Calculated properties

GaAsO3 (space group R3m, no. 160) was studied in HSE06, where its computed smallest valence-to-conduction band separation at the same k-point equals 5.52 eV.
TlLuTe2 (space group R3m, no. 160) was studied in r²SCAN+rVV10, where its magnetization M equals 0.00 μ_B/atom.
Within r²SCAN+rVV10, CeMgF6 (space group Fm-3m) is found to have an E_form of -3.89 eV per atom.
SrIn2As2 (space group P63/mmc, no. 194) was studied in r²SCAN+rVV10, where its theoretical density equals 5.52 g/cc, its formation energy ΔEcp relative to the most competing phases equals -60 meV/atom and its energy of cohesion equals 3.47 eV per atom.
Within r²SCAN, K2NaSbS3 (space group Cmc21, no. 36) is found to have a theoretical density of 2.51 g/cc, a formation energy ΔEcp relative to the most competing phases of 47 meV/atom and an energy of cohesion of 3.11 eV per atom.
Within a study of an altermagnet's splitting in HSE06 (with r²SCAN+U's k-mesh correction), FeO(OH) (space group P21/c, no. 14) is found to have a mean AM spin splitting at the HSE06 level of 0.067 eV.
Within r²SCAN+rVV10, RbAuTe2 (space group P4/mbm, no. 127) is found to have a modulus of elasticity in shear of 11 GPa and a modulus of elasticity of 29 GPa.
Within r²SCAN, LiCuMnS2 (space group P2/m, no. 10) is found to have a magnetization M of 0.00 μ_B/atom.
YRhP (space group P-62m, no. 189) was studied in r²SCAN, where its E_form equals -1.33 eV per atom.
RbNbF6 (space group R-3, no. 148) was studied in r²SCAN0, where its E_form equals -3.49 eV per atom.
LiY3Mn3Ge2 (space group P-62m, no. 189) was studied in r²SCAN, where its largest site-resolved magnetic moment equals 4.12 μB, its saturation magnetisation μ_0M_s equals 0.00 T, its Fermi-level spin polarization magnitude equals 0.0 % and its lowest energy among non-FM spin configurations, referenced to FM equals -145.7 meV per magnetic atom.
NiMn(BO3)2 (space group R-3, no. 148) was studied in HSE06, where its computed band-gap energy equals 3.23 eV.
SrEuH4 (space group P21/m) was studied in r²SCAN+rVV10, where its computed band-gap energy equals 0.50 eV.
Within rev-vdW-DF2, ordered TaTe0.5Se1.5 (space group P3m1, no. 156) is found to have a theoretical density of 8.61 g/cc, a formation energy ΔEcp relative to the most competing phases of 26 meV/atom and a N(EF) of 1.05 per eV per atom.
Within r²SCAN, Co2RhCl6 (space group Pnnm, no. 58) is found to have an average volume per atom of 20.2 Å³ per atom.
SrWO4 (space group I41/amd, no. 141) was studied in DD-r²SCANH with spin-orbit coupling, where its difference between the lowest direct and fundamental band gaps (E_dir − Eg) in DD-r2SCANH equals 0.00 eV.